PBEsol predicts that ordered AlAs0.5P0.5 [P3m1] (2 + 2 superlattice) has a m_h* (harmonic average over directions) of 0.338 m_0. r2SCAN+D3(BJ) predicts that In3GaTeSeS2 [P3m1] (2 + 2 superlattice) has a m_h* (harmonic average over directions) of 0.334 m_0.